{"compound": "CrF₆Nb", "space_group": "P1̄, triclinic", "method": "r2SCAN+U", "E_form [eV atom⁻¹]": -3.1}
{"compound": "Ba₃O₁₂Pb₅", "space_group": "R3, rhombohedral", "method": "r2SCAN", "E_form [eV atom⁻¹]": -1.7}